* MoPt5 (P-62m, hexagonal): PBEsol (remark: doubtful) bulk resistivity × MFP, c direction 14.58 10⁻¹⁶ Ω m²